Computed values

HSE06 predicts that sulfur on a lattice site (SSi) in diamond cubic silicon [Fd-3m] (charge +1, spin 1/2, about C3v symmetry, nucleus: Si with 4 Si at 2.36 Å, 5.87 Å from the atom with the most spin, mean of 9 alike) (remark: the isotropic part lacks core polarization) has a smallest-magnitude principal value of the ²⁹Si hyperfine tensor of -12.4 MHz, an intermediate-magnitude principal value of the ²⁹Si hyperfine tensor of -12.5 MHz and a ²⁹Si principal hyperfine coupling constant of largest magnitude of -13.7 MHz.